[LAK] Al8Pd4FeMn [#10] (remark: doubtful: it includes the strain energy of another functional's geometry): alloy formation enthalpy from the R-3m parent compounds MnPd2Al4 and FePd2Al4 = -14.00 meV per atom